formula & space group & system & method & theoretical smallest valence-to-conduction band gap at the same k-point [eV] \\
\hline
rhombohedral ordered Cd$_{0.25}$Zn$_{0.75}$S$_{0.75}$Se$_{0.25}$ & R3m & (0001)-plane biaxial strain: +3% & r²SCAN & 1.748 \\